First-principles data

| formula | space group | case | method | remark | result |
|---|---|---|---|---|---|
| TaSn3Se8 | P2/m | - | r2SCAN+D3(BJ) | - | calculated band gap 0.00 eV |
| B3NPAs | Cm | at 10 GPa | PBEsol | - | volume 9.8 Å³/atom |
| LaYGa2O6 | P4/mmm | at 6 GPa | PBEsol | - | lattice constant a 3.791 Å; lattice constant c 7.576 Å; density 7.063 g/cm³; mean distance to the nearest neighbour 2.044 Å; shortest distance from O to its first shell of neighbours 1.871 Å; longest distance from O to its first shell of neighbours 1.917 Å |
| HgCdSe2 | P3m1 | at 3 GPa | PBE | - | lattice constant a 4.318 Å; lattice constant c 7.057 Å; density 6.864 g/cm³; mean distance to the nearest neighbour 2.639 Å; shortest distance from Cd to its first shell of neighbours 2.632 Å; longest distance from Cd to its first shell of neighbours 2.637 Å |
| B3NP2 | Imm2 | +3% biaxial strain in the (100) plane, other dimensions held | PET-OMAD-S (machine-learned potential) | - | energy relative to the unstrained cell 28.56 meV/atom; mean in-plane stress, positive in tension 15.13 GPa |
| wurtzite CdTe | P63mc | +2% biaxial strain in the (0001) plane | Stillinger-Weber (force field) | - | lowest optical phonon at the zone centre (negative if imaginary) 47.42 cm⁻¹ |
| GdAgCu5 | R-3m | - | PBE+U | - | net magnetic moment 1.06 μB/atom |
| rock-salt tin monophosphide | Fm-3m | - | vdW-DF2 | - | density of states within about 0.2 eV of the Fermi level 0.402 states/eV per atom |
| CdZnSeTe | P3m1 | +0.5% biaxial strain in the (0001) plane | PBEsol | - | volume 28.3 Å³/atom |
| Ti4S7Se | R3m | on the lattice of Ge4S7Se | B3LYP | doubtful: the step to a band edge, which was taken from another method's bands, may not hold here | calculated band gap 0.86 eV |
| NaIn | R-3m | - | MACE-MPA-0 (machine-learned potential) | - | energy relative to the C2/m structure 28.41 meV/atom |
| Mn3S4 | Fd-3m | - | RPBE | not the ground state | net magnetic moment 1.81 μB/atom |